compound; system; method; remark; broken backbonds per supercell
initially bare surface of amorphous Al₂O₃ with sulfur replacing 0.9 oxygen atoms per square nanometer; 1.11 nm² slab cell; r2SCAN+rVV10; one patch of a glass that a learned potential made; 0